Q: What does r2SCAN give for ZrPdSb in Pnma?
A: The bulk modulus is 139 GPa.

Q: What does HSE06 give for Be2BO2(BO3) in No. 46?
A: The calculated least direct gap is 7.45 eV.

Task: estimate the r2SCAN+rVV10 result for AlHf4Se4S4 in No. 216.
Answer: energy of formation -1.51 eV/atom

Task: estimate the Eliashberg theory (on r2SCAN's linear response, with PBEsol's spin-orbit correction) result for Ba3Au4Ga4 in Immm.
Answer: coherence length without defects in r2SCAN, with any correction for spin-orbit coupling 131 nm, product of λ and the phonons' mean square energy in r2SCAN, with any correction for spin-orbit coupling 65 meV² and logarithmic mean energy of the phonons that couple in r2SCAN, with any correction for spin-orbit coupling 6.0 meV